Calculated properties

At the DFT (LDA) level, 1T-tin diselenide (P-3m1, No. 164) (+1.5% isotropic strain within the (10-10) plane) shows an electron effective mass m* of 0.36 mₑ. As measured, unstrained SnSe2 (trigonal, P-3m1) has an electron mass of 0.4 m_e. At the r²SCAN+rVV10 level, TaNb2S3Se3 (P3m1) (remark: doubtful: it includes the strain energy of another functional's geometry) shows an E_f of -1.07 eV/atom. According to MACE-MPA-0 (machine-learned potential), Nb3Co (P4/mmm) has a Hill-averaged shear modulus G_H of 54.10 GPa, an isotropic Young's modulus in the Voigt–Reuss–Hill (VRH) scheme of 148.7 GPa, a C11 of 276.1 GPa, a C12 of 167.8 GPa, a C13 of 155.4 GPa and a C33 of 270.4 GPa. According to DFT-HSE06, Sn1 Te4 Y2 (P-1, No. 2) (P-1 ordered phase) has a theoretical E_gap of 1.18 eV. At the DFT-PBEsol level, Sr2Al3GaSe8 (Pm) shows a harmonic mean of the directional hole effective masses of 0.660 mₑ. At the DFT-HSE06 level, Pd2 Pt1 Sc4 Zn1 (R-3m, No. 166) shows a compression modulus of 111 GPa. According to DFT-r2SCAN, O4 Te3 U4 (I4/mmm, No. 139) (+4.5% [001] uniaxial strain) has a highest spin moment of any atom of 2.553 Bohr magnetons. At the DFT-r2SCAN level, Sb1 Se2 Sn1 (P21/m, No. 11) shows a theoretical E_gap of 0.00 eV. At the DFT (LDA) level, Rb2NaP (P63/mmc) shows a theoretical E_gap of 0.37 eV. According to DFT-HSE06, Ag1 La2 N2 O1 (C2/m, No. 12) has a theoretical E_gap of 0.77 eV. According to DFT-HSE06, bismuth niobate (BiNbO4) (Cmcm, No. 63) (in the unit cell of BiVO4) has a lowest photon energy hν with α ≥ 10 μm⁻¹ of 4.704 eV, a reflectance R at λ = 589 nm of 13.63 %, a refractive index n (λ = 589 nm) of 2.170, an absorption index k at 589 nm of 0.000, a refractive index n (λ = 193 nm) of 2.727 and an absorption index k at 193 nm of 1.050. At the LAK level, TiNi2Al (Fm-3m) (+0.8% biaxial strain in the (001) plane) shows a V/N of 13.0 Å³/atom.